{"compound": "Ba4Hf3TiO12", "space_group": "Amm2", "method": "DFT-r2SCAN", "electron effective mass along [001] [m_e]": 1.0, "b-axis electron effective mass [m_e]": 3.0}
{"compound": "Li2RaSe2", "space_group": "I4/mmm, tetragonal", "method": "DFT-r2SCAN", "ab-plane effective electron mass [m_e]": 0.38, "electron effective mass along [001] [m_e]": 43}
{"compound": "C15H15NSe2", "space_group": "P-1, triclinic", "method": "r2SCAN+rVV10", "electron effective mass along a direction 11° from [100] [m_e]": 2.0, "effective electron mass at 7° to the c direction [m_e]": 2.8, "effective mass of electrons (9° from the normal to the a–c plane) [m_e]": 7.5}
{"compound": "O8Si2UY", "space_group": "I-4m2, tetragonal", "method": "r2SCAN+U", "ab-plane effective electron mass [m_e]": 24}
{"compound": "GeLi2MgSe4", "space_group": "Pmn21, orthorhombic", "method": "DFT-r2SCAN", "electron mass parallel to the a-axis [m_e]": 0.42, "electron effective mass along [001] [m_e]": 0.53, "b-axis electron effective mass [m_e]": 2.3}
{"compound": "Au(NO2)(NO3)4", "space_group": "P21/c", "method": "r2SCAN+rVV10", "electron m* at 8° relative to the a–b plane normal [m_e]": 8.3, "electron effective mass along a direction 8° from [100] [m_e]": 14}
{"compound": "orthorhombic La2O7Ti2", "space_group": "Cmc21, orthorhombic", "method": "DFT-r2SCAN", "electron mass parallel to the a-axis [m_e]": 0.91, "electron effective mass along [001] [m_e]": 3.3, "b-axis electron effective mass [m_e]": 10}
{"compound": "AsO6VZn", "space_group": "P-31c, trigonal", "method": "DFT-r2SCAN", "ab-plane effective electron mass [m_e]": 0.79, "electron effective mass along [001] [m_e]": 8.2}
{"compound": "BaCuLaTe3", "space_group": "Cmcm, orthorhombic", "method": "r2SCAN+rVV10", "electron mass parallel to the a-axis [m_e]": 0.34, "b-axis electron effective mass [m_e]": 0.81, "electron effective mass along [001] [m_e]": 0.86}
{"compound": "Cs2SSiTe2", "space_group": "C2/m, monoclinic", "method": "r2SCAN+rVV10", "effective electron mass at 11° to the a* axis [m_e]": 0.84, "effective electron mass at 11° to the c direction [m_e]": 2.0, "b-axis electron effective mass [m_e]": 2.4}
{"compound": "O8SbSn2Tl", "space_group": "Cmmm, orthorhombic", "method": "DFT-r2SCAN", "electron effective mass along [001] [m_e]": 0.17, "b-axis electron effective mass [m_e]": 0.19, "electron mass parallel to the a-axis [m_e]": 0.20}
{"compound": "CaCs2Sb2Sr", "space_group": "P-4m2, tetragonal", "method": "r2SCAN+rVV10", "ab-plane effective electron mass [m_e]": 0.29, "electron effective mass along [001] [m_e]": 0.45}
{"compound": "O3Te", "space_group": "P6322, hexagonal", "method": "DFT-r2SCAN", "ab-plane effective electron mass [m_e]": 0.25, "electron effective mass along [001] [m_e]": 0.23}
{"compound": "CdCl6GeLi2", "space_group": "R3, rhombohedral", "method": "DFT-r2SCAN", "ab-plane effective electron mass [m_e]": 1.4, "electron effective mass along [001] [m_e]": 0.82}
{"compound": "FeNbO4", "space_group": "Pnc2, orthorhombic", "method": "r2SCAN+U", "b-axis electron effective mass [m_e]": 3.4, "electron mass parallel to the a-axis [m_e]": 11}
{"compound": "Cl9Cs2Mn3Rb", "space_group": "R-3m, rhombohedral", "method": "r2SCAN+U+rVV10", "ab-plane effective electron mass [m_e]": 4.5}
{"compound": "distorted perovskite CaHfS3", "method": "DFT-r2SCAN", "electron mass parallel to the a-axis [m_e]": 0.46, "electron effective mass along [001] [m_e]": 0.64, "b-axis electron effective mass [m_e]": 0.66}
{"compound": "K3NbO3S", "space_group": "P21/m", "method": "DFT-r2SCAN", "b-axis electron effective mass [m_e]": 0.54, "electron effective mass along a direction 2° from [100] [m_e]": 0.62, "electron m* at 2° relative to the a–b plane normal [m_e]": 0.71}
{"compound": "Ba3Hf2Se7", "space_group": "Cmmm, orthorhombic", "method": "r2SCAN+rVV10", "electron effective mass along [001] [m_e]": 0.16, "electron mass parallel to the a-axis [m_e]": 0.18}
{"compound": "Br6KNiPd", "space_group": "C2, monoclinic", "method": "r2SCAN+U+rVV10", "b-axis electron effective mass [m_e]": 2.7, "conduction-band effective mass along the bc-plane normal [m_e]": 15}
{"compound": "Ba2InO5Tl", "space_group": "Ima2, orthorhombic", "method": "DFT-r2SCAN", "electron mass parallel to the a-axis [m_e]": 0.25, "b-axis electron effective mass [m_e]": 0.32, "electron effective mass along [001] [m_e]": 0.32}
{"compound": "CuH3O7STb", "space_group": "Pnma, orthorhombic", "method": "DFT-r2SCAN", "b-axis electron effective mass [m_e]": 9.9, "electron effective mass along [001] [m_e]": 34}
{"compound": "CH4Co2O7P2", "space_group": "C2/c, monoclinic", "method": "r2SCAN+rVV10", "effective electron mass at 11° to the a* axis [m_e]": 20}
{"compound": "AsBiCaCdSr", "space_group": "Cmc21, orthorhombic", "method": "r2SCAN+rVV10", "electron mass parallel to the a-axis [m_e]": 0.15, "electron effective mass along [001] [m_e]": 0.33, "b-axis electron effective mass [m_e]": 0.39}